Simulation summary

According to HSE06, a (11-20) slab of rhombohedral PdNiCu2 in R-3m (film 6.5 angstroms in thickness) has a total magnetic moment per atom of 0.24 μB per atom.

At the v2-sregTM level, EuCo2Si2 in I4/mmm shows a total magnetic moment per atom of 1.35 μB per atom.

At the mBJ level, RbCuMnS2 in I-4m2 shows a total magnetic moment per atom of 1.00 μB per atom.

According to PBEsol, the (101) surface of Fe2CoB2 in P4/mbm (3.8 Å film) has a total magnetic moment per atom of 0.97 μB per atom.

At the r2SCAN level, monoclinic Rh3CrAs4 in Pm shows a total magnetic moment per atom of 0.22 μB per atom.

At the PBEsol level, Mn4Fe3NiGe4 in Imm2 shows a total magnetic moment per atom of 0.96 μB per atom.

At the r2SCAN level, Co3Ni2O8 in C2/m shows a total magnetic moment per atom of 0.39 μB per atom.

According to PBEsol, the (110) surface of Heusler Co2MnGa in Fm-3m (8.0 Å film) has a total magnetic moment per atom of 1.09 μB per atom.